Calculated properties

- alpha-MgCl2, external pressure of 1 GPa: GW (G₀W₀@PBE) computed smallest direct gap 8.118 eV; vs measured: MgCl2 (R-3m) at ambient pressure: band gap = 9.2 eV
- ordered GaAl0.5In0.5O3 [R3], -2% equibiaxial strain in (0001): HSE06@PBE computed smallest direct gap 4.330 eV